Computed values

compound	space group	system	method	isomer shift against InSb (Sb) [mm/s]	quadrupole coupling (Sb) [mm/s]	field gradient Vzz (Sb) [×10²¹ V/m²]	field gradient's asymmetry (Sb)
Bi3SbSe6	P21/m	121Sb nuclear gamma resonance (NGR) spectrum	r²SCAN+rVV10	-5.84	6.85	-15.6	0.14
SbHSF10	P21/c	121Sb nuclear gamma resonance (NGR) spectrum	r²SCAN+rVV10	9.95	-2.56	5.85	0.96